{"formula": "ordered Na₀.₅Li₀.₅Ba₀.₇₅Sr₀.₂₅H₃", "sg": "P4̄m2", "case": "neutral Li vacancy defect (Vac_{Li}), supercell size: 40 atoms, reference: pure elements", "xc": "PBE+D3", "remark": "doubtful: it includes the strain energy of another functional's geometry", "formation energy [eV]": 3.79}